Simulation summary

LC-ωPBE-D3(BJ)/SMD//B3LYP-D4 run on the aqueous cleavage of the Si-O bond of Si(CH3)2(OH)-OSiH3 (a cluster model of a low-k organosilicate) by H3PO4, 3 further explicit waters, etchant at 1 mol/L, direct path with no adduct (remark: this method missed its lab check) finished: Gibbs free energy of the reactant complex relative to the separated reactants at 25 °C = 18.8 kJ/mol, G(TS) − G(separated reactants) at 25 °C for forming Si-O, breaking Si-O and transferring 2 H = 95.4 kJ/mol, G(product complex) − G(separated reactants) at 25 °C = 17.6 kJ/mol
DFT-r2SCAN run on Mo self-diffusion along the Σ5 (310)[001] symmetric tilt grain boundary in bcc Mo (remark: this method missed its lab check) finished: Evf of Mo = 2.01 eV, formation energy of the Mo self-interstitial atom (SIA) = 2.13 eV
r²SCAN+rVV10 run on one He atom on free-standing monolayer h-BN with a six-atom hole (one ring) whose 6 rim atoms each carry one H (remark: r2SCAN+rVV10 missed its lab check on the few such cases measured) finished: permeation TS energy (gas-phase reference) = 0.49 eV, physisorption energy (negative if bound) = -0.012 eV, activation energy for permeation from the physisorbed state = 0.50 eV
DFT-r2SCAN run on Si, substitutional Pt atom next to O in an interstitial position, charge -1, Cs symmetry, local vibrational mode: the 2nd highest of 2, mostly of atoms other than the defect's O finished: harmonic frequency ω = 597 cm-1, harmonic vibrational frequency (64-site supercell, single k-point) = 592 cm-1
ωB97M-V//PBE0-D3(BJ) in PySCF run on gas-phase reaction Si(SiMe3)Cl3 → SiCl3 + SiMe3 finished: bond dissociation enthalpy at 298 K = 354.2 kJ/mol
r²SCAN + Boltzmann transport with a constant relaxation time run on TiRuP (titanium ruthenium phosphide) (P6̄2m, no. 189), geometry optimized at the r²SCAN level (remark: this method missed its lab check on Hall coefficients for a constant mean free path; a component's sign depends on the scattering that is assumed; so anisotropic that a polycrystal's value can lie far from the mean) finished: ordinary RH at 295 K (H ∥ a, low-field limit, negative if electron-like) = -0.807 ×10⁻¹⁰ m³/C, 295 K low-field ordinary Hall coefficient (B along c, electrons negative, holes positive) = 12.6 ×10⁻¹⁰ m³/C, ordinary RH at 295 K (low-field limit, directional average, negative if electron-like) = 3.66 ×10⁻¹⁰ m³/C
harmonic transition-state theory on RPBE//rev-vdW-DF2 run on reaction Ru(Me-amd)2(CO)2* → Ru(Me-amd)2(CO)* + CO* on Ru(0001) precovered with 12.6 Si per nm², 1.59 nm² cell, Me-amd: N,N'-dimethylacetamidinate (remark: the layer has a lower arrangement that the search missed; the surface itself rearranges; the layer rearranges into a lower form than its reference; the search may have missed a lower arrangement of the layer; DFT didn't follow the whole path; may be too fast, as any rise to the separated fragments isn't counted) finished: reactive sticking coefficient at 300 °C (log10) = -27.9
r²SCAN+rVV10 run on α-cristobalite SiO2(101) with 4.9 single silanols per nm², reaction O-Hf(NEtMe)3* + HCOOH → O-Hf(NEtMe)2(O2CH)* + HNEtMe (co-reactant's ligand exchange; following O-H* + Hf(NEtMe)4 → O-Hf(NEtMe)3* + HNEtMe; the grafted Hf is bonded to one O and one OH of the surface), 1.63 nm² cell (remark: not checked against measurements) finished: precursor-state adsorption energy before reaction (negative = bound) = -0.79 eV, energy of reaction from isolated reactants to isolated products, at the best site identified = -1.13 eV
ωB97X-D3(BJ) run on gaseous Co(CO)2(NO)(NH3)⁺, doublet, cation of: amminedicarbonyl(nitrosyl)cobalt finished: ZPVE = 1.664 eV
PBEsol ΔSCF on r²SCAN+rVV10 geometries run on β-Si₃N₄(0001) termination carrying 6.0 NH₂ + 6.0 NH per nm², Hf atom (in C6H18HfN3; bonded to 3 N, and to 2 N of the surface) of the adsorbed product of the step N-Hf(NEtMe)3* + NH3 → N-Hf(NH2)(NEtMe)2* + HNEtMe (earlier: Hf(NEtMe)4 binds at N-H and loses NEtMe as HNEtMe), surface concentration Γ = 0.67 nm⁻² (remark: its lab check passed, but had no case like this; its calibration, in a metal, may not carry over; the product may have lower forms; less sure for a transition metal in a compound) finished: Hf 4f7/2 XPS binding energy referred to the vacuum level of the surface before adsorption and calibrated to a single measured peak = 18.83 eV
DFT-r2SCAN run on low-density non-crystalline InGaZnO₄ (mass density 5.24 g/cm³), O atom (bonded to 1 In, 1 Ga and 1 Zn; 3.97 Å from the defect) at an O vacancy holding one H (charge -1; as H on metal; the missing O was bonded to 2 Ga and 1 Zn; nearest metals Ga at 2.0 Å, Ga at 2.2 Å, In at 2.6 Å, Zn at 2.6 Å and Ga at 3.3 Å) (remark: such values missed their lab check; a learned potential made the glass; it may ionize in a larger cell; metals trap two of the electrons, and in HSE06 such forms are almost never as stable as charge +1) finished: ¹⁷O quadrupole coupling C_Q (eQV_zz/h) = 4.86 MHz, electric-field-gradient (EFG) asymmetry η = 0.54
optB88-vdW//rev-vdW-DF2 run on cleavage of hydrogen from surface-bound CH₃NH, with CH₂NH and H both staying adsorbed, on RuAl(100) terminated by aluminum (remark: the same calculation in rev-vdW-DF2 missed its lab check) finished: activation energy (Ea) relative to the adsorbed reactant state = 1.32 eV
B2GP-PLYP-D3(BJ)//ωB97X-D3(BJ) run on the gas-phase dissociative ionization e⁻ + CH2FCH=CH2 → C2H3⁺ + CH2F + 2 e⁻, parent molecule: 3-fluoropropene (remark: this method's mean absolute error is over its lab check's limit) finished: thermodynamic threshold (T = 0 K) = 12.84 eV
r²SCAN+rVV10 run on H-covered diamond(001)-2×1, reaction H(g) + H* → H2(g) (abstraction by a radical) at a surface C atom, 1.01 nm² cell (remark: not checked against measurements) finished: precursor-state adsorption energy before reaction (negative = bound) = -0.09 eV, energy change on going from the separated reactants to the separated products = -0.09 eV, ΔE_rxn from the separated reactants to the adsorbed products, prior to desorption = -0.16 eV, desorption energy of the gaseous product = 0.06 eV
DFT-r2SCAN run on 3C-SiC (F-43m), Gd on C's site (remark: this charge state isn't settled) finished: nearest-neighbour Gd–C distance, charge state +1 = 2.46 Å, magnitude of the Gd displacement from its lattice site for defect charge +1 = 0.90 Å
a collision-limit estimate on PBE0-D3(BJ) run on gas-phase reaction Ga(OH) → Ga + OH (remark: not checked against measurements) finished: log10 of an upper bound on the high-pressure rate constant in s⁻¹ at 200 °C = -33.3, log10 of an upper bound on the high-pressure rate constant in s⁻¹ at 300 °C = -24.7, log10 of an upper bound on the high-pressure rate constant in s⁻¹ at 400 °C = -18.7
PBE0-D3(BJ) run on gas-phase reaction Bi(NHMe)3 → BiH(NHMe)2 + HN=CH2 finished: transition-state imaginary wavenumber (magnitude) = 731 cm-1, breaking C-H bond length in the transition state = 1.451 Å, breaking Bi-N bond length in the transition state = 2.709 Å, dTS(Bi-H), forming bond = 2.018 Å
harmonic transition-state theory on optB88-vdW//rev-vdW-DF2 run on the reaction hfac* → CHC(CF3)O* + CF3CO* on Ir(211), hfac: hexafluoroacetylacetonate (remark: the same calculation in rev-vdW-DF2 missed its lab check on barriers) finished: log10 k_fwd (s⁻¹) at 200 °C = 7.2, log10 k_fwd (s⁻¹) at 300 °C = 8.3, log10 k_fwd (s⁻¹) at 400 °C = 9.0, base-10 logarithm of the per-site reverse rate constant in s⁻¹ at 300 °C and unit coverages = 3.4
r²SCAN+rVV10 run on a-HfO₂ with a surface OH coverage of 6.7 per nm², reaction [C4H9S]* + Hf(NEtMe)4 → NEtMe* + [C4H9S]Hf(NEtMe)3 (Hf(NEtMe)4 = tetrakis(ethylmethylamido)hafnium) at a full inhibitor layer of butanethiol (bound by BuSH + OH* → C4H9S* + H2O; 3.3 per nm²), less one molecule per cell,, 1.19 nm² periodic slab model (remark: not checked against measurements; an unconfirmed saddle; one patch of a glass that a learned potential made) finished: ETS relative to the separated reactants = 0.36 eV, activation barrier relative to the adsorbed state = 1.50 eV
rev-vdW-DF2//r²SCAN+rVV10 run on Si₀.₅Ge₀.₅(100)-(2×1) slab with every dimer atom bonded to a single H, etch step (*Ge)SiH3 + H(g) → *Ge• + SiH4(g) (H• breaking the last Si-Ge back bond, from the Si side; once the site has reacted with 2 H2), initial Si site coordination: 3 H at 1.48/1.48/1.49 Å + 1 Ge at 2.39 Å, A_cell = 1.22 nm² (remark: not checked against measurements; one random arrangement of the alloy) finished: energy change of reaction, separated reactants to products after desorption = -1.76 eV
r²SCAN+rVV10 run on pseudomorphic Ag on Pt(110) (remark: this method missed its lab check on wetting; the program warned about an electronic state; the slab's magnetism may be an artefact) finished: per-atom energy of added monolayer 3 with the unstrained bulk metal as zero = -0.05 eV
HSE06 ΔSCF run on SiO2 on Si(111), O atom (bonded to 2 Si at 1.62 to 1.64 Å with an angle of 120°; 1.6 Å from the defect's centre; 4.4 Å into the amorphous SiO2 from the interface) at a Si dangling bond (backed by three O) (charge 0; spin moment 1 μB; 4.8 Å into the amorphous SiO2 from the interface) in a stack (remark: atoms' shifts narrowly missed their lab check; one small model of the interface; the mean of any spin-split line) finished: O 1s core-level shift relative to the same atom in the defect-free structure = -0.11 eV
r²SCAN+rVV10 with HSE06 band edges run on InP (indium phosphide), substitutional Rh impurity at the In site, growth conditions chosen to minimise the dopant's formation energy, chemical potentials of -1.11 eV (Rh) and -0.14 eV (In) referenced to the elements (remark: not checked against measurements) finished: E_form (EF at midgap) = 2.83 eV
DFT-HSE06 run on C on N's site in a stack of monoclinic HfO2(010) between TiN(001) electrodes with 3.7 more O per nm², in the electrode's outer plane at interface 1, at a site bonded to 5 Ti, 9.4×10¹³ per cm² (remark: one site in one model; not checked against measurements) finished: formation energy at the electrode Fermi level, referenced to graphite and molecular N₂ = 1.93 eV